| Formula | Symmetry | Case | Functional | Remark | Result |
|---|---|---|---|---|---|
| alpha-quartz SiO2 | P3221 | As on Si's site next to Ga on Si's site, charge +1, spin 1/2, about C1 symmetry, nucleus: Ga with 4 O at 1.75 to 1.94 Å, part of the defect, 1.94 Å from the atom with the most spin | PBEsol on HSE06 geometries | HSE06, which gave the structure, may spread the hole too far | integrated spin magnetization in the atom's Voronoi volume -0.007 electrons |
| hafnon (HfSiO<sub>4</sub>) | - | Cu<sub>Hf</sub> defect, charge -2, spin 1/2, about C2v symmetry, nucleus: Cu with 4 O at 2.06 to 2.11 Å, part of the defect and with the most spin | PBEsol on HSE06 geometries | - | integrated spin magnetization in the atom's Voronoi volume 0.696 electrons |
| alpha-Al<sub>2</sub>O<sub>3</sub> | - | O<sub>i</sub>-Si<sub>Al</sub> associate, charge 0, spin 1/2, about C1 symmetry, nucleus: Si with 6 O at 1.70 to 1.95 Å, part of the defect, 3.72 Å from the atom with the most spin | r²SCAN on HSE06 geometries | this charge is never the stable one | integrated spin magnetization in the atom's Voronoi volume 0.005 electrons |
| GaP | - | P<sub>Ga</sub> defect, charge +1, spin 1/2, about C3v symmetry, nucleus: Ga with 4 P at 2.35 to 2.43 Å, 4.57 Å from the atom with the most spin, mean of 6 alike | DD-PBE0 on HSE06 geometries | - | integrated spin magnetization in the atom's Voronoi volume 0.001 electrons |
| GaAs | - | vanadium-for-Ga substitution, charge -1, spin 3/2, about C3v symmetry, nucleus: Ga with 4 As at 2.42 to 2.46 Å, 4.15 Å from the atom with the most spin, mean of 3 alike | PBEsol on HSE06 geometries | - | integrated spin magnetization in the atom's Voronoi volume 0.027 electrons |
| rutile SnO<sub>2</sub> | P4<sub>2</sub>/mnm | N<sub>O</sub>-N<sub>O</sub> associate, charge +2, spin 1, about C1 symmetry, nucleus: Sn with 5 O at 2.00 to 2.06 Å and 1 N at 2.26 Å, 3.17 Å from the atom with the most spin | DFT-HSE06 | - | integrated spin magnetization in the atom's Voronoi volume 0.028 electrons; PAW-sphere s spin population of the atom 0.013 electrons; p-orbital spin population in the atom's PAW sphere 0.014 electrons; d-projected spin magnetization within the atom's PAW sphere 0.012 electrons; atomic f spin population ρ<sub>f</sub> (PAW sphere) 0.003 electrons |
| Ge | - | Ag<sub>Ge</sub> defect, at the measured lattice, charge -2, spin 1/2, about Cs symmetry, nucleus: Ge with 4 Ge at 2.43 to 2.46 Å, 6.17 Å from the atom with the most spin | r²SCAN on HSE06 geometries | probably depends on the cell's size; sensitive to the k-mesh | integrated spin magnetization in the atom's Voronoi volume 0.014 electrons |
| monoclinic ZrO<sub>2</sub> | P2<sub>1</sub>/c | Y<sub>Zr</sub> defect, charge +1, spin 1, about C1 symmetry, nucleus: Y with 7 O at 2.17 to 2.37 Å, part of the defect, 2.37 Å from the atom with the most spin | DFT-HSE06 | a lower, rearranged state exists | integrated spin magnetization in the atom's Voronoi volume -0.006 electrons; PAW-sphere s spin population of the atom -0.001 electrons; p-orbital spin population in the atom's PAW sphere -0.004 electrons; d-projected spin magnetization within the atom's PAW sphere -0.009 electrons; atomic f spin population ρ<sub>f</sub> (PAW sphere) 0.001 electrons |
| polar orthorhombic HfO<sub>2</sub> | Pca2<sub>1</sub> | Ta<sub>Hf</sub>-Mg<sub>Hf</sub> associate, charge -2, spin 1/2, about C1 symmetry, nucleus: Ta with 7 O at 1.94 to 2.40 Å, part of the defect and with the most spin | DFT-HSE06 | the electron may be partly the host's own | integrated spin magnetization in the atom's Voronoi volume 0.709 electrons; PAW-sphere s spin population of the atom 0.099 electrons; p-orbital spin population in the atom's PAW sphere 0.001 electrons; d-projected spin magnetization within the atom's PAW sphere 0.699 electrons; atomic f spin population ρ<sub>f</sub> (PAW sphere) 0.001 electrons |
| zinc blende SiC | - | P<sub>Si</sub>-B<sub>C</sub> associate, 3C polytype, charge +1, spin 1/2, about Cs symmetry, nucleus: Si with 3 C at 1.89 Å and 1 B at 1.95 Å, 1.95 Å from the atom with the most spin | r²SCAN on HSE06 geometries | probably depends on the cell's size | integrated spin magnetization in the atom's Voronoi volume -0.001 electrons |
| cubic Y<sub>2</sub>O<sub>3</sub> | - | Ni<sub>Y</sub> defect, charge 0, spin 1/2, on the Y site with 6 O at a mean 2.28 Å, about Ci symmetry, nucleus: Y with 6 O at 2.24 to 2.33 Å, 3.96 Å from the atom with the most spin, mean of 2 alike | DD-PBE0 on HSE06 geometries | - | integrated spin magnetization in the atom's Voronoi volume 0.000 electrons |
| AlN | - | Ti<sub>Al</sub>-Mg<sub>Al</sub> associate, charge -1, spin 1/2, about Cs symmetry, nucleus: Ti with 4 N at 1.90 to 2.09 Å, part of the defect and with the most spin | DD-PBE0 on HSE06 geometries | - | integrated spin magnetization in the atom's Voronoi volume 0.871 electrons |
| ZnO | - | N<sub>O</sub>-Ag<sub>Zn</sub> associate, charge 0, spin 1, about C1 symmetry, nucleus: Zn with 3 O at 1.95 to 1.98 Å and 1 N at 1.98 Å, 1.98 Å from the atom with the most spin | DD-PBE0 on HSE06 geometries | the ground state is unsure | integrated spin magnetization in the atom's Voronoi volume 0.030 electrons |
| hexagonal La<sub>2</sub>O<sub>3</sub> | P-3m1 | H<sub>i</sub>-N<sub>O</sub> associate, charge +1, spin 1/2, on the O site with 6 La at a mean 2.73 Å, about C1 symmetry, nucleus: La with 6 O at 2.30 to 2.78 Å and 1 N at 2.78 Å, 2.78 Å from the atom with the most spin | DFT-HSE06 | this charge is never the stable one | integrated spin magnetization in the atom's Voronoi volume 0.012 electrons; PAW-sphere s spin population of the atom 0.001 electrons; p-orbital spin population in the atom's PAW sphere 0.008 electrons; atomic f spin population ρ<sub>f</sub> (PAW sphere) 0.001 electrons |
| Si2N2O | Cmc21 | B on Si's site next to P on Si's site, charge +1, spin 1/2, about C1 symmetry, nucleus: P with 1 O at 1.56 Å and 3 N at 1.63 to 1.66 Å, part of the defect, 4.17 Å from the atom with the most spin | PBEsol on HSE06 geometries | not fully relaxed | integrated spin magnetization in the atom's Voronoi volume 0.001 electrons |
| GaN | - | F<sub>i</sub>-Mn<sub>Ga</sub> associate, charge +2, spin 1/2, about Cs symmetry, nucleus: F with 2 Ga at 1.91 Å and 1 N at 2.04 Å, part of the defect, 3.1 Å from the atom with the most spin | r²SCAN on HSE06 geometries | may be spin-contaminated | integrated spin magnetization in the atom's Voronoi volume -0.040 electrons |